Calculated properties

| formula | space group | system | functional | remark | result |
|---|---|---|---|---|---|
| NH2-terminated α-cristobalite SiO2(101) (4.9 NH2/nm²) | - | band of the rock of NH2 bonded to Si (one mode per cell) at the reacting site before the step N-H* + SiMe3(NMe2) → N-SiMe3* + HNMe2, simulation cell of 1.6 nm² | PBEsol | not checked against measurements; one of several forms of this termination | infrared intensity (per cell, field normal to the surface) 0.0 km/mol |
| amorphous Al2O3 with 7.2 OH per nm² | - | MoO2Cl2 adsorbed on a full inhibitor layer of ethanol (bound by EtOH + OH* → C2H5O* + H2O; 5.4 per nm²), 1.11 nm² cell | rev-vdW-DF2//r2SCAN+rVV10 | not checked against measurements; one patch of a glass that a learned potential made; the slab has a lower form | molecular adsorption energy (negative if bound) -0.65 eV |
| the reaction AlH(hfac)* → Al(hfac)* + H* on Ru(0001) | - | hfac: hexafluoroacetylacetonate | RPBE//rev-vdW-DF2 | - | activation barrier from the adsorbed reactant 0.07 eV |
| gamma-HZr | - | - | RPBE//rev-vdW-DF2 | not checked against measurements | harmonic free energy of formation at 200 °C (from solid Zr and H2 gas at 1 bar) -0.172 eV/atom; harmonic free energy of formation at 300 °C (from solid Zr and H2 gas at 1 bar) -0.135 eV/atom; harmonic free energy of formation at 400 °C (from solid Zr and H2 gas at 1 bar) -0.097 eV/atom |
| Ir (100) surface, no adsorbates | - | removal of one surface atom as Ir(g), cell area 1.18 nm² | rev-vdW-DF2//r2SCAN+rVV10 | not checked against measurements; an upper bound | removal energy (at the easiest site found, with any ligands taken from the surface) 8.44 eV |
| Si2Cl6 adsorbed on the bare a-InGaZnO4 surface (a = amorphous) | - | molecular adsorbate, areal density 0.86 nm⁻² | ωB97M-V//r2SCAN+rVV10 | not checked against measurements; one small patch, and a learned potential made the glass; at best metastable, as a reacted form is lower in r2SCAN+rVV10 | adsorption energy (negative if bound) -2.13 eV |
| diamond-cubic Ge | - | Hf_{i} migration, path: the lowest for long-range travel, charge +2 | HSE06 | the same calculation in r2SCAN missed its lab check | migration volume (positive if pressure raises the barrier) 13.3 Å³; slope of the migration barrier with tensile biaxial strain in the (001) plane -78 meV/%; slope of the migration barrier with tensile strain under uniaxial stress along [110] (minimum over orientations) -45 meV/%; slope of the migration barrier with tensile strain under uniaxial stress along [110] (maximum over orientations) -32 meV/% |
| *MoOCl4 → *MoCl4 + *O on Mo(110) predosed with chlorine to 5.3 atoms nm⁻² | - | A = 1.12 nm² | harmonic transition-state theory on optB88-vdW//rev-vdW-DF2 | the same calculation in rev-vdW-DF2 missed its lab check on clean surfaces' barriers; the saddle has no imaginary mode on a rigid slab; the layer rearranges into a higher form than its reference, and a lower one may exist; the barrier may be too low, as DFT didn't follow the whole path | log10 of the reaction probability per collision from the gas (300 °C, if the layer doesn't block it) 0.0 |
| amorphous Si2N2O (1.7 NH2/nm², 3.4 OH/nm², 3.4 NH/nm²) | - | reaction O-H* + MoOCl4 → O-MoOCl3* + HCl, supercell area of 1.18 nm² | rev-vdW-DF2//r2SCAN+rVV10 | r2SCAN+rVV10 missed its lab check on barriers; its edge-sharing tetrahedra may be unusually reactive; one patch of a glass that a learned potential made; the slab has a lower form | activation barrier (from the adsorbed state) 0.37 eV; transition-state energy (relative to the separated reactants) -0.60 eV |
| HfO2/GaN(0001) interface | - | Ga atom (bonded to 4 N at 1.93 to 2.02 Å; 1.6 Å into the GaN from the interface at the N face (000-1) of GaN) in a stack | HSE06 ΔSCF | atoms' shifts narrowly missed their lab check; one small model of the interface | core-level Ga 2p binding-energy shift (relative to the mean line inside the GaN) -0.03 eV |
| hydroxylated (-111) surface of monoclinic HfO2 with 2.3 terminal and 2.3 bridging OH groups per nm² | - | C atom (bonded to H, N and 2 C; one of 2 alike) of intact adsorbed SiH3(NiPr2), adsorbed at a surface density of 0.76 × 10¹⁴ per cm² | HSE06 ΔSCF on r2SCAN+rVV10 geometries | not checked against measurements | core-level C 1s binding-energy shift (relative to C bonded to H, N and 2 C in gaseous SiH3(NiPr2)) -0.83 eV |
| amorphous In2O3 | - | In atom (with a share of the trapped electrons; neighbours O at 2.18, 2.19, 2.20 and 2.23 Å; nearest metal In at 2.86 Å; 1.82 Å from the defect) at an O vacancy (charge 0; the missing O was bonded to 3 In; nearest metals In at 1.8 Å, In at 1.8 Å, In at 2.5 Å, In at 3.4 Å and In at 3.7 Å) | HSE06 ΔSCF on r2SCAN geometries | not checked against measurements; a learned potential made the glass | core-level In 3d binding-energy shift (relative to its element's mean in the defect-free film) 0.18 eV |
| H_i in a-Ga-Zn-O (Ga:Zn = 1:5) | - | site-averaged value | HISS | a learned potential made the glass; leaves out levels buried in the valence band, so may be too shallow | filled Kohn-Sham level of H relative to the conduction band minimum (charge -1) -2.86 eV |
| clean (2 × 1) Si(001) surface | - | band of the Si-C stretch of CH3 bonded to Si (mixed with the wag of SiH2 bonded to C and Si; one mode per cell) at the reacting site after the step SiH3CH3(g) → SiH2CH3* + H* (at the two atoms of one dimer (bare Si and bare Si)), simulation cell of 2.4 nm² | PBEsol | the product may have lower forms | mean length of the stretching bonds 1.874 Å |
| β-phase Si3N4(0001) with surface group densities of 6.0 nm⁻² (NH2) and 6.0 nm⁻² (NH) | - | reaction N-WF5* + NH3 → N-WF4(NH2)* + HF (co-reactant's ligand exchange; following N-H* + WF6 → N-WF5* + HF; the grafted W is bonded to one N of the surface; one surface proton has also moved), surface supercell of 1.50 nm² | transition-state theory on ωB97M-V//r2SCAN+rVV10 | r2SCAN+rVV10 missed its lab check on barriers; the products lie above the transition state | log10 of the rate constant of crossing the barrier in s⁻¹ (from the adsorbed state, 300 °C) 2.9; log10 of the rate constant of crossing the barrier in s⁻¹ (from the adsorbed state, 400 °C) 4.0 |
| tetragonal (P42/nmc) ZrO2 with N on 3.12% of the anion sites and compensating vacancies on 1.56% of the O sites | - | clamped to the polar phase's (001) plane at 0% biaxial strain, in its own lowest orientation, Zr32O61N2 cell | r2SCAN+rVV10 | - | mean Bader charge of Zr 2.68 e; mean Bader charge of O -1.35 e; mean Bader charge of N -1.74 e |
| the reaction Ni(Me-amd)* → Ni(CH3NC(CH3)NCH2)* + H* on Ni(111) | - | Me-amd: N,N'-dimethylacetamidinate | rev-vdW-DF2 | this method missed its lab check | activation barrier from the adsorbed reactant 0.67 eV |
| the aqueous cleavage of the Al-N bond of Al(OH)2(H2O)-NHAl(OH)2(H2O) (a cluster model of AlN) by acetic acid | - | 3 further explicit waters, etchant at 1 mol/L, a path on which the metal first binds the new group | LC-ωPBE-D3(BJ)/SMD//B3LYP-D4 | this method missed its lab check; the change with temperature is unreliable; the metal has fewer neighbors than in many solids, so may react far more easily than its film; the metal may hold too few waters; ωB97M-V's barriers on metals are below measured ones; forms with a further bridge, which can be much lower, were left out | log10 of the Eyring rate per bond in s⁻¹ (80 °C, 1 mol/L of etchant) 4.5 |
| Pb impurity at the Σ5 (310)[001] symmetric tilt grain boundary in face-centered cubic Cu | - | Cu-site substitution, d = 1.1 Å from the GB plane, GB area per solute 0.81 nm² | r2SCAN | this method missed its lab check | segregation energy from a substitutional site in bulk Cu (negative if bound) -0.71 eV |
| amorphous In-Ga-Zn oxide (In:Ga:Zn = 10:1:1) | - | O atom (bonded to 3 In at 2.07 to 2.16 Å), defect-free, quenched sample 2 | r2SCAN | such values missed their lab check; a learned potential made the glass | quadrupole coupling C_Q of ¹⁷O 5.32 MHz; field-gradient asymmetry η 0.55 |
| H on O's site in a stack of monoclinic HfO2(010) between W(110) electrodes | - | 1.5 angstrom from the electrode's outer atomic plane at interface no. 1, bonding partners 1 Hf and 2 W, 9.4×10¹³ per square centimetre | PBEsol | one site in one model; includes another atom's leaving its site | number of Bader electrons that the electrode gains from the defect 0.44; Bader charge of the H atom -0.52 e |
| Al at the coincidence interface of Cu(111) with N-terminated TiN(111) | - | one solute atom per 0.66 nm², matched at 4:3 surface cells, rotated by 30°, TiN strained by -2.4% and -2.4% | r2SCAN | not checked against measurements; an idealized interface, with no sites tried inside the TiN; may not be fully relaxed | free-surface segregation energy from a substitutional site in bulk Cu (negative if bound) (solute on the Cu fracture surface) -0.17 eV |
| intermediate in the aqueous cleavage of the Si-O bond of Si((CH2)3NH2)(OH)2-OSiH3 (a cluster model of a low-k film or a silane's monolayer) by HF | - | 3 further explicit waters, etchant at 1 mol/L, associative path; at this point: adduct | ωB97M-V/SMD//B3LYP-D4 | - | Si-O Wiberg bond order (bond to the leaving group) 0.48; intrinsic atomic orbital charge on the central Si 1.80 e; intrinsic atomic orbital charge on the leaving O -1.03 e; Si-F Wiberg bond order (new bond) 0.46 |
| β-ZrF4 (100) surface | - | reaction ZrBr2* + F* + HBr(g) → ZrBr3* + HF(g) at a top Zr atom (originally bonded to 6 F), cell area 1.54 nm² | ωB97M-V//r2SCAN+rVV10 | not checked against measurements; a state may be metastable | reaction energy of the ligand's uptake 0.64 eV |
| (110) surface of tungsten carrying 0.9 Cl per nm² on the terrace | - | etch step *W + *Cl → WCl(g) (the W is an adatom, and takes Cl from the terrace), cell area 1.13 nm² | RPBE//r2SCAN+rVV10 | not checked against measurements; a higher saddle may lie on the way; the open-shell product is less sure | overall barrier (largest rise from any state to a later one, desorption included) 6.06 eV |
| heavily Zr-doped ZnO (P6₃mc) at a doping level of 8.8×10²⁰ cm⁻³ (2.08% of Zn replaced) | - | without spin-orbit coupling, periodic arrangement of neutral dopant atoms, undoped bulk r2SCAN cell dimensions | HSE06 on r2SCAN geometries | not checked against measurements | Fermi level above the conduction band edge 1.473 eV |
| H-covered diamond(111) | - | reaction H(g) + H* → H2(g) (abstraction by a radical) at a surface C atom, 0.88 nm² cell | HSE06-D3(BJ)//r2SCAN+rVV10 with a ωB97M-V cluster correction | not checked against measurements | adsorption energy before reaction (negative if bound) 0.09 eV; reaction energy (from the separated reactants to the separated products) -0.05 eV; reaction energy (from the separated reactants to the adsorbed products, before desorption) -0.12 eV; desorption energy of the gaseous product 0.07 eV |
| a-In-Ga-O (cation ratio In:Ga = 1:2) | - | O atom (bonded to 1 In and 2 Ga; 2.87 Å from the defect) at an O vacancy holding two H (charge +2; as one H on metal and a hydroxyl; the missing O was bonded to 4 Ga; nearest metals Ga at 1.8 Å, Ga at 2.0 Å, Ga at 2.2 Å, Ga at 2.2 Å and Ga at 3.3 Å) | LAK on r2SCAN geometries | such values missed their lab check; a learned potential made the glass | quadrupole coupling C_Q of ¹⁷O 4.63 MHz |
| anatase (O2Ti) | - | interstitial copper, in the most stable geometry along its diffusion pathway | PBEsol | the supercell may bias an open shell's anisotropy; not checked against measurements | lowest principal value of the elastic dipole (positive if it expands the crystal) (charge +2, Fermi level at the valence band top) 7.6 eV; middle principal value of the elastic dipole (positive if it expands the crystal) (charge +2, Fermi level at the valence band top) 11.5 eV; highest principal value of the elastic dipole (positive if it expands the crystal) (charge +2, Fermi level at the valence band top) 11.5 eV |
| N adatom overlayer on Si-terminated TiSi2(111) (C54 phase) | - | A = 1.36 nm² | optB88-vdW//rev-vdW-DF2 | not checked against measurements; the surface itself rearranges; lies above a mixture of thinner and denser layers in rev-vdW-DF2 | mean formation energy per adsorbate (6.6 per nm², against N2(g)) -1.31 eV; mean formation energy per adsorbate (8.8 per nm², against N2(g)) -1.27 eV; mean formation energy per adsorbate (13.2 per nm², against N2(g)) -1.27 eV; mean formation energy per adsorbate (15.4 per nm², against N2(g)) -1.25 eV |
| ScAl7N8 | Cm | Ta on Al's site, an ordered alloy, on the 2a site with 4 N neighbours at a mean 1.91 Å | r2SCAN with HSE06 band edges | such peaks were too low in GaN | emission peak if radiative (hole capture at charge +1) 2.57 eV |
| the gas-phase dissociative ionization e⁻ + Mg(NEt2)(OH) → Mg(NEt2)⁺ (rearranged) + OH + 2 e⁻ | - | - | PBE0-D3(BJ)//ωB97X-D3(BJ) | not checked against measurements | thermochemical threshold energy at 0 K 11.11 eV |